dissociation of an isolated GaH2(PH3) molecule into GaH(PH3) and H⁻ upon capture of a free electron by CCSD(T)//ωB97X-D3(BJ) (remark: not checked against measurements) -> thermochemical threshold at 0 K 1.19 eV
gas-phase dissociative electron attachment e⁻ + MoCl5(NHMe) → MoCl4(NHMe) + Cl⁻ by r2SCAN-D4//ωB97X-D3(BJ) (remark: not checked against measurements) -> thermochemical threshold at 0 K -1.94 eV
H⁻ formation from gas-phase LiH by electron attachment with loss of atomic Li by PBE0-D3(BJ)//ωB97X-D3(BJ) (remark: not checked against measurements) -> thermochemical threshold at 0 K 1.58 eV
Ge(OH)3⁺ + H + 2e⁻ channel in electron ionization of gaseous GeH(OH)3 by ωB97M-V//ωB97X-D3(BJ) (remark: not checked against measurements) -> thermochemical threshold at 0 K 11.16 eV
gas-phase ion-pair formation e⁻ + ReMe4 → ReMe3⁺ + CH3⁻ + e⁻ by B2GP-PLYP-D3(BJ)//ωB97X-D3(BJ) (remark: not checked against measurements) -> thermochemical threshold at 0 K 9.26 eV
the gas-phase dissociative ionization e⁻ + GeFBr2 → GeFBr + Br⁺ + 2 e⁻ by B2GP-PLYP-D3(BJ)//ωB97X-D3(BJ) (remark: not checked against measurements) -> thermochemical threshold at 0 K 13.00 eV
ion-pair production in the gas phase (e + AlH(SiH3) → AlH⁺ + SiH3⁻ + e) by B2GP-PLYP-D3(BJ)//ωB97X-D3(BJ) (remark: not checked against measurements) -> thermochemical threshold at 0 K 8.42 eV
Mo(CO)2⁺ + Cl + 2e⁻ channel in electron ionization of gaseous MoCl(CO)2 by ωB97M-V//ωB97X-D3(BJ) (remark: not checked against measurements; a ground state's spin is unsure) -> thermochemical threshold at 0 K 11.09 eV
gas-phase ion-pair formation e⁻ + Co(CO)2(NO)(NCMe) → Co(CO)(NO)(NCMe)⁻ + CO⁺ + e⁻, NCMe: acetonitrile by B2GP-PLYP-D3(BJ)//ωB97X-D3(BJ) (remark: not checked against measurements) -> thermochemical threshold at 0 K 15.05 eV
gas-phase dissociative electron attachment e⁻ + AlMe(iPr) → Al(iPr) + CH3⁻ by B2GP-PLYP-D3(BJ)//ωB97X-D3(BJ) (remark: not checked against measurements) -> thermochemical threshold at 0 K 1.91 eV
the gas-phase dissociative electron attachment e⁻ + SiCl3(OPh) → SiCl2(OPh)⁻ + Cl by ωB97M-V//ωB97X-D3(BJ) (remark: not checked against measurements) -> thermochemical threshold at 0 K 1.98 eV
Cl⁺ fragment ion production via e⁻ + TaF4Cl → TaF4 + Cl⁺ + 2e⁻ in the gas phase by PBE0-D3(BJ)//ωB97X-D3(BJ) (remark: not checked against measurements) -> thermochemical threshold at 0 K 17.22 eV
H⁺ fragment ion production via e⁻ + InH2(PH3) → InH(PH3) + H⁺ + 2e⁻ in the gas phase by CCSD(T)//ωB97X-D3(BJ) (remark: not checked against measurements) -> thermochemical threshold at 0 K 15.13 eV
SiH2(NH2)⁺ + H + 2e⁻ channel in electron ionization of gaseous SiH3(NH2) by CCSD(T)//ωB97X-D3(BJ) (remark: not checked against measurements) -> thermochemical threshold at 0 K 10.52 eV
electron-impact ion-pair formation from gas-phase InCl3(OH2) giving InCl2(OH2)⁺ and Cl⁻ by CCSD(T)//ωB97X-D3(BJ) (remark: not checked against measurements) -> thermochemical threshold at 0 K 7.59 eV
the gas-phase dissociative electron attachment e⁻ + W(NH2) → W + NH2⁻ by PBE0-D3(BJ)//ωB97X-D3(BJ) (remark: not checked against measurements; includes a large, rough spin-orbit shift; a ground state's spin is unsure) -> thermochemical threshold at 0 K 2.92 eV
F⁺ fragment ion production via e⁻ + RuHF → RuH + F⁺ + 2e⁻ in the gas phase by ωB97M-V//ωB97X-D3(BJ) (remark: not checked against measurements; a ground state's spin is unsure) -> thermochemical threshold at 0 K 21.80 eV
Cl⁺ fragment ion production via e⁻ + ScCl3(CO) → ScCl2(CO) + Cl⁺ + 2e⁻ in the gas phase by ωB97M-V//ωB97X-D3(BJ) (remark: not checked against measurements) -> thermochemical threshold at 0 K 17.77 eV
gas-phase dissociative electron attachment e⁻ + MoCpCl(CO) → MoCl(CO)⁻ + Cp by ωB97M-V//ωB97X-D3(BJ) (remark: not checked against measurements) -> thermochemical threshold at 0 K 2.47 eV
the gas-phase dissociative ionization e⁻ + AsHMe2 → AsMe2 + H⁺ + 2 e⁻ by PBE0-D3(BJ)//ωB97X-D3(BJ) (remark: not checked against measurements) -> thermochemical threshold at 0 K 16.59 eV
polar dissociation of an isolated SiCl3(OCH2CF3) molecule by electron impact to isomerized SiCl2(OCH2CF3)⁺ and Cl⁻ by B2GP-PLYP-D3(BJ)//ωB97X-D3(BJ) (remark: not checked against measurements) -> thermochemical threshold at 0 K 7.86 eV
the gas-phase dissociative ionization e⁻ + PMe2(iPr) → PMe(iPr)⁺ + CH3 + 2 e⁻ by PBE0-D3(BJ)//ωB97X-D3(BJ) (remark: not checked against measurements) -> thermochemical threshold at 0 K 10.36 eV
the gas-phase dissociative electron attachment e⁻ + RhHCl → RhCl + H⁻ by B2GP-PLYP-D3(BJ)//ωB97X-D3(BJ) (remark: not checked against measurements) -> thermochemical threshold at 0 K 1.94 eV
gas-phase dissociative electron attachment e⁻ + SnH3(OiPr) → SnH2(OiPr)⁻ + H by CCSD(T)//ωB97X-D3(BJ) (remark: not checked against measurements) -> thermochemical threshold at 0 K 0.90 eV
dissociative electron attachment to gas-phase MoCl4(NH2) producing MoCl4⁻ and NH2 by B2GP-PLYP-D3(BJ)//ωB97X-D3(BJ) (remark: not checked against measurements) -> thermochemical threshold at 0 K -0.37 eV
gas-phase dissociative electron attachment e⁻ + MoCl3(NMe2) → MoCl2(NMe2) + Cl⁻ by B2GP-PLYP-D3(BJ)//ωB97X-D3(BJ) (remark: not checked against measurements) -> thermochemical threshold at 0 K 0.01 eV
gas-phase dissociative ionization e⁻ + MoOCl(OtBu) → MoO(OtBu) + Cl⁺ + 2 e⁻ by B2GP-PLYP-D3(BJ)//ωB97X-D3(BJ) (remark: not checked against measurements) -> thermochemical threshold at 0 K 17.27 eV
gas-phase dissociative electron attachment e⁻ + MoMe3 → MoMe2 + CH3⁻ by r2SCAN-D4//ωB97X-D3(BJ) (remark: not checked against measurements) -> thermochemical threshold at 0 K 2.51 eV
electron-impact ion-pair formation from gas-phase OCH3 giving HCHO⁺ and H⁻, parent molecule: methoxy radical by ωB97M-V//ωB97X-D3(BJ) (remark: not checked against measurements) -> thermochemical threshold at 0 K 10.93 eV
the gas-phase dissociative electron attachment e⁻ + IrCp(PMe3) → IrCp⁻ + PMe3 by B2GP-PLYP-D3(BJ)//ωB97X-D3(BJ) (remark: not checked against measurements) -> thermochemical threshold at 0 K 2.00 eV
gas-phase dissociative electron attachment e⁻ + GaMe2Cl → GaMeCl⁻ + CH3 by PBE0-D3(BJ)//ωB97X-D3(BJ) (remark: not checked against measurements) -> thermochemical threshold at 0 K 1.32 eV
gas-phase dissociative electron attachment e⁻ + CoCp(CNMe) → Co(CNMe)⁻ + Cp, CNMe: methyl isocyanide by PBE0-D3(BJ)//ωB97X-D3(BJ) (remark: not checked against measurements; the double hybrid and the other functionals disagree; a ground state's spin is unsure) -> thermochemical threshold at 0 K 3.33 eV